According to r²SCAN, ordered Zr0.5Ti0.5N (1 1 0) (space group P4/mmm, #123) (8.9 Å thick layer) (remark: doubtful: it includes the strain energy of another functional's geometry) has a surface energy per unit area of 1.47 J m⁻².
At the LDA level, NbCoPb (1 1 0) (space group F-43m, #216) (6.3 Å thick layer) (remark: doubtful: it includes the strain energy of another functional's geometry) shows a surface energy per unit area of 2.18 J m⁻².
At the revPBE+D3(BJ) level, In6SbAs2P3 (10-10) (space group P31m, #157) (19.5 Å thick layer) (remark: doubtful: it includes the strain energy of another functional's geometry) shows a surface energy per unit area of 0.74 J m⁻².
At the PET-OMat-S (machine-learned potential) level, CuO (1 0 1) (space group P4_2/mmc, #131) (5.0 Å thick layer) shows a surface energy per unit area of 0.55 J m⁻².
According to PET-OMat-S (machine-learned potential), ε-TiO (10-10) (7.1 Å thick layer) has a surface energy per unit area of 1.53 J m⁻².
At the PBEsol level, the (010) surface of In2GaAlAs3P (space group Cm) (8.2 Å film) shows a surface energy per unit area of 0.65 J m⁻².
At the PBE level, the (010) surface of AuCuIn8 (space group C222) (12.2 Å film) shows a surface energy per unit area of 0.39 J m⁻².
According to LDA, SrZrO2 (11-20) (space group R3m, #160) (5.5 Å thick layer) has a surface energy per unit area of 0.77 J m⁻².
According to r²SCAN, the (11-20) surface of AlB2-type CaGa2 (space group P6/mmm) (10.8 Å film) (remark: doubtful: it includes the strain energy of another functional's geometry) has a surface energy per unit area of 1.21 J m⁻².
At the PET-OMAD-S (machine-learned potential) level, the (11-20) surface of CuPt-ordered Ga2AsSb (space group R3m) (6.3 Å film) shows a surface energy per unit area of 0.54 J m⁻².
At the PET-MAD-S 1.6 (machine-learned potential) level, Sn2Sb2SeTe4 (0 1 0) (space group Cm, #8) (12.2 Å thick layer) shows a surface energy per unit area of 0.11 J m⁻².
At the PET-MAD-S 1.6 (machine-learned potential) level, Si2CGe (11-20) (space group R3m, #160) (7.0 Å thick layer) shows a surface energy per unit area of 1.25 J m⁻².